Calculated properties

[r²SCAN+rVV10] Ag2HgCl4 (I-42m): distance to the next valence band = 0.00 eV
[r²SCAN+rVV10] CsIn2Sn2Cl7 (Imm2): distance to the next valence band = 0.27 eV
[r²SCAN+rVV10] RbBa2LaTe4 (P2/m): distance to the next valence band = 0.00 eV
[r²SCAN+rVV10] Na2HgIn2Br6 (C2/m): distance to the next valence band = 0.62 eV
[r²SCAN+rVV10] Cs3LaCl6 (C2/c): distance to the next valence band = 0.00 eV
[r²SCAN+rVV10] CaLaAgSe3 (P2_1/m): distance to the next valence band = 0.28 eV
[DFT-r2SCAN] AgBiMoO5 (C2/c): distance to the next valence band = 1.23 eV
[r²SCAN+rVV10] CaAgTaS4 (Cmcm): distance to the next valence band = 0.47 eV
[r²SCAN+rVV10] C19H15F3N2 (P-1): distance to the next valence band = 0.03 eV
[r²SCAN+rVV10] Rb2LiYBr6 elpasolite (Fm-3m): distance to the next valence band = 0.00 eV
[r²SCAN+rVV10] TlCdAsBr6 (P312): distance to the next valence band = 0.74 eV
[DFT-r2SCAN] K2CeCdO4 (P2/m): distance to the next valence band = 0.01 eV
[r²SCAN+rVV10] K2DyTmSe4 (P2/m): distance to the next valence band = 0.00 eV
[r²SCAN+rVV10] BiSb3Te6 (R3m): distance to the next valence band = 0.32 eV
[DFT-r2SCAN] BaWN3 (P2): distance to the next valence band = 0.27 eV
[r²SCAN+rVV10] ordered Ba0.5Sr0.5Br2 (R-3m): distance to the next valence band = 0.19 eV
[DFT-r2SCAN] KAgCr2O7 (Pnma): distance to the next valence band = 0.00 eV
[r²SCAN+rVV10] ScHBrCl (P6_3mc): distance to the next valence band = 0.30 eV
[r²SCAN+rVV10] Rb2Hg2SnTe4 (C2/m): distance to the next valence band = 0.71 eV
[DFT-r2SCAN] Na2CdCl4 (Pbam): distance to the next valence band = 0.00 eV
[r²SCAN+rVV10] C28H36S2 (P-1): distance to the next valence band = 0.40 eV
[DFT-r2SCAN] Fr2NaYF6 (Fm-3m): distance to the next valence band = 0.00 eV
[r²SCAN+rVV10] RbLi2NbS4 (I-42m): distance to the next valence band = 0.00 eV
[DFT-r2SCAN] trithorium tetraphosphide (Th3P4) (I-43d): distance to the next valence band = 0.00 eV